Calculated properties

formula; symmetry; theory; remark; excess enthalpy over a mechanical mixture of Pm3̄m Sc₃BSn and Pm3̄m Sc₃BTl [meV/atom]
cubic B₂Sc₆SnTl; Fm3̄m; PBE; doubtful: it includes the strain energy of another functional's geometry; -5.204